Computed values

Crystal & Case & Functional & Remark & Electric quadrupole coupling constant C_Q of the O-17 nucleus [MHz] & EFG asymmetry parameter η \\
\hline
amorphous InGaZnO4 & O atom (bonded to 1 In and 2 Ga at 1.82 to 2.18 Å), defect-free, quenched sample 6 & r2SCAN meta-GGA & such values missed their lab check; a learned potential made the glass & 4.98 & 0.73 \\